Zn12Ge5SiO24 [P1, No. 1] by r²SCANh => formation energy -1.9 eV/atom
AlHf6N3 [P21/m, No. 11] by r²SCAN => formation energy -1.2 eV/atom
HgZn2Te3 [Cmc21, No. 36] by r²SCAN+rVV10 => formation energy -0.4 eV/atom
Mg15NbSi16O48 [Cm] by r²SCAN => formation energy -2.8 eV/atom
MgAs2O6 [P-31m, No. 162] by r²SCAN+rVV10 => formation energy -1.8 eV/atom
orthorhombic LuNiO3 by r²SCAN => formation energy -2.5 eV/atom
Cu16Hg7OsSi8Te24S8 [Cm, No. 8] by r²SCAN+rVV10 => formation energy -0.2 eV/atom
Sc7HfB16 [P6/mmm, No. 191] by r²SCAN => formation energy -0.9 eV/atom
Ba3AlP3 [Cmce, No. 64] by r²SCAN+rVV10 => formation energy -1.3 eV/atom
LiHg3 [P63/mmc] by GGA-PBEsol => formation energy -0.3 eV/atom [experiment: formation enthalpy = -113 kJ/mol]
Cu3MgFe2O8 [R-3m] by r²SCAN+U => formation energy -1.4 eV/atom
Li2TiBr6 [R-3, No. 148] by HSE06+D3 => formation energy -1.5 eV/atom
Ni20Ga3B6 [Fm-3m, No. 225] by r²SCAN => formation energy -0.3 eV/atom
Ti3Rh2Cd3 [P-62m] by r²SCAN => formation energy -0.4 eV/atom
Ba12SrAu7 [R-3, No. 148] by r²SCAN => formation energy -0.6 eV/atom
Mn2RhTe6 [C2/m] by r²SCAN+rVV10 => formation energy -0.4 eV/atom
Mg15SnB144N16 [R3m, No. 160] by r²SCAN => formation energy -0.4 eV/atom
HfPt4Zn3 [Pmma, No. 51] by r²SCAN => formation energy -0.8 eV/atom
LiGe2VO6 [C2/c, No. 15] by r²SCAN+U => formation energy -2.1 eV/atom
thortveitite-type In2Ge2O7 [C2/m, No. 12] by r²SCAN => formation energy -1.8 eV/atom
ZnNi7Al16O32 [Cm] by r²SCAN+U => formation energy -2.8 eV/atom
SrAgBi [P63/mmc, No. 194] by r²SCAN+rVV10 => formation energy -0.7 eV/atom
K2Pt2Sn [Immm, No. 71] by r²SCAN+rVV10 => formation energy -0.3 eV/atom
YIn2Se4 [R-3m] by r²SCAN+rVV10 => formation energy -1.1 eV/atom
Ca7AgPt24O48 [Cmmm] by r²SCAN => formation energy -1.2 eV/atom
V5C2 [P-1, No. 2] by r²SCAN => formation energy -0.4 eV/atom
tulameenite (FePt2Cu) by r²SCAN => formation energy -0.3 eV/atom
CrTaO4 [I41md, No. 109] by r²SCAN => formation energy -2.8 eV/atom
antifluorite Rb2O [Fm-3m, No. 225] by r²SCAN => formation energy -1.1 eV/atom [experiment: formation enthalpy = -330 kJ/mol (antifluorite, 298 K)]
Ag2HgGeTe3S [Cm, No. 8] by HSE => formation energy -0.2 eV/atom
La9InTe14 [P1] by r²SCAN+rVV10 => formation energy -1.7 eV/atom
talc-1A (Mg3Si4O10(OH)2) by r²SCAN+rVV10 => formation energy -2.8 eV/atom [experiment: formation enthalpy = -2.9108 eV/atom (talc, 298 K, synthetic sample, drop solution calorimetry)]